DFT results

crystal & system & method & remark & ⁶⁹Ga isotropic hyperfine coupling [MHz] & anisotropic part (A∥ − a_iso)/2 of the ⁶⁹Ga hyperfine interaction [MHz] \\
\hline
GaN & complex of a substitutional fluorine impurity at the nitrogen site and a substitutional phosphorus impurity at the nitrogen site, charge +1, spin 1/2, about C1 symmetry, nucleus: Ga with 3 N at 1.91 to 1.94 Å, 2.96 Å from the atom with the most spin & DD-PBE0 on HSE06 geometries & this charge is never the stable one; the isotropic part lacks core polarization & 362 & 40.0 \\